First-principles data

According to HISS, a (1 1 0)-oriented Zr8Sn surface (#139) (thickness t = 20.4 Å) has a work function φ of 3.89 eV.
At the HSE06 level, a (0 1 0)-oriented WPt2 surface (#71) (thickness t = 9.9 Å) shows a work function φ of 5.01 eV.
At the optB88-vdW level, a (10-10) film of TiV2 (about 13 Å thick, with Ta for the outermost V) shows a work function φ of 3.64 eV.
According to WC, a (0 1 0)-oriented Fe3CoNi6 surface (#11) (thickness t = 4.0 Å) has a work function φ of 4.73 eV.
According to PBEsol, a (1 0 0)-oriented Mn2CrCGe surface (#140) (thickness t = 5.2 Å) (remark: doubtful) has a work function φ of 4.05 eV.
At the HSE03 level, a (1 1 0)-oriented NiAu3 surface (#123) (thickness t = 4.1 Å) (remark: doubtful) shows a work function φ of 5.16 eV.
At the MS-PBEl level, the (110) surface of SnTe3 (P4/mmm) (9.4 Å film) shows a work function φ of 4.25 eV.
According to PBEsol, a (1 1 0)-oriented La4YIn5 surface (#123) (thickness t = 10.8 Å) has a work function φ of 3.00 eV.